First-principles data

| Crystal | Symmetry | Theory | Remark | ΔEf [eV per atom] |
|---|---|---|---|---|
| Sr2CoO2Cl2 | I4/mmm, no. 139 | rev-vdW-DF2 | - | -2.3 |
| B5H9 | I4mm, no. 107 | rev-vdW-DF2 | - | 0.0 |
| lanthanum molybdenum oxide (La2MoO6) | Ccce, no. 68 | r2SCAN meta-GGA | doubtful: it includes the strain energy of another functional's geometry | -3.2 |
| ordered TiS0.5Se1.5 | P2_1/m, no. 11 | TM | doubtful: it includes the strain energy of another functional's geometry | -1.1 |
| BaHgSb2 | P4/nmm | MACE-MPA-0 (machine-learned potential) | doubtful: it relaxed to a cell whose proportions differ from the given one's by over 8% | -0.5 |
| C2As4O4Se3 | C2/c, no. 15 | rVV10 | - | -0.2 |
| Ti3VMo4Pd4 | P-1 | SevenNet-l3i5 (machine-learned potential) | - | -0.4 |
| Co-Al-Ga compound CoAl2Ga2 | C2/m, no. 12 | DFT (PBEsol) | - | -0.3 |
| InGeTe3 | R-3, no. 148 | r2SCAN meta-GGA | doubtful: it includes the strain energy of another functional's geometry | -0.3 |
| LaAgSbF | P4/nmm | DFT (PBEsol) | - | -1.8 |
| Mn-Fe compound MnFe | C2/m, no. 12 | SevenNet-0 (machine-learned potential) | - | 0.0 |
| MgCu2GeTe4 | Amm2, no. 38 | HSE06 hybrid DFT | doubtful: it includes the strain energy of another functional's geometry | -0.3 |